Computed values

CuCd₄O₅ (copper cadmium oxide) [C2/c] by r2SCAN+U => maximum on-site magnetic moment 0.63 Bohr magnetons, spontaneous magnetization 0.00 T, FM stabilisation energy against the most favourable competing order -7 meV per magnetic atom
FePdSbO₅ [P2/m] by r2SCAN+U+rVV10 => maximum on-site magnetic moment 4.01 Bohr magnetons, spontaneous magnetization 0.00 T, FM stabilisation energy against the most favourable competing order -29 meV per magnetic atom